Calculated properties

compound & space group & case & method & result \\
\hline
Y2SiCl2 & R-3m & temperature: 600, doping: 20 & r²SCAN & complexity factor with 10²⁰ electrons per cm³ at 600 K 8.3; ratio of the best axis's peak power factor with electrons at 600 K to the worst axis's at that doping 303.0; complexity factor with 10²⁰ holes per cm³ at 600 K 2.3; ratio of the best axis's peak power factor with holes at 600 K to the worst axis's at that doping 556.1 \\
Ge2TeBr2 & R-3m & temperature: 600, doping: 20 & r²SCAN & complexity factor with 10²⁰ electrons per cm³ at 600 K 3.2; ratio of the best axis's peak power factor with electrons at 600 K to the worst axis's at that doping 3.0; complexity factor with 10²⁰ holes per cm³ at 600 K 1.1; ratio of the best axis's peak power factor with holes at 600 K to the worst axis's at that doping 1.3; ratio of the best axis's power factor to that of a mix of grains, with electrons 1.29 \\